Simulation summary

fluorinated monoclinic HfO2(-111), with 18.3 F per nm², reaction Hf(OCH3)3* + F* + Si(CH3)3(OCH3)(g) → Hf(OCH3)4* + SiF(CH3)3(g) at a top Hf atom (originally bonded to already come out onto the surface, 6.3 Å from its site, and has 6 F), in a rebuilt form of the surface, 1.31 nm² cell by HSE06-D3(BJ)//r2SCAN+rVV10 (remark: not checked against measurements; includes a rearrangement of the surface; the surface has many rebuilt forms, and lower ones may exist; the surface is metastable, as it has a lower form) => reaction energy for uptake of the ligand -0.32 eV
phosphorus-doped oxide (PSG) with 1 P per 8 Si (Si32P4O74 cell), one triplet O2 molecule, deepest energy well in a single cell, centered 3.09 Å from the closest atom of the undisturbed matrix, with a closest O–O contact of 3.09 Å by PBE0-D3(BJ) on r2SCAN+rVV10 geometries (remark: not checked against measurements; the glass is a bond-switching model; the search can miss sites where the gas takes an electron or reacts) => solution energy E_sol (gas-phase reference, negative = bound) -0.22 eV
CH3CH(CH2)CH3 transfer from adsorbed Al(CH3CH(CH2)CH3)3 to the Al/Ni-terminated NiAl(110) surface to leave adsorbed Al(CH3CH(CH2)CH3)2 by RPBE//rev-vdW-DF2 (remark: this method puts whole depositions too far uphill) => energy of reaction with all species adsorbed separately -0.35 eV
diamond cubic Si in Fd-3m, Se on Si's site next to interstitial O, net spin 1 μB at charge +1 and 0 μB at charge 0 by DD-r2SCAN => charge-state transition level (0/1+) referenced to the VBM 0.92 eV, donor ionization energy (0/1+) 0.23 eV